{"formula": "Br2Cl4MnRb2", "sg": "I4/mmm", "xc": "PET-OMat-S (machine-learned potential)", "ΔE_f [eV per atom]": -1.52}
{"formula": "Au3InO6Tl2", "sg": "C2/m", "xc": "MACE-MPA-0 (machine-learned potential)", "ΔE_f [eV per atom]": -0.74}
{"formula": "Al3GaInN5", "sg": "Imm2", "xc": "PBEsol", "ΔE_f [eV per atom]": -0.69}
{"formula": "GeMg2P4Sn", "sg": "I-4", "xc": "HSE06", "remark": "doubtful: it includes the strain energy of another functional's geometry", "ΔE_f [eV per atom]": -0.38}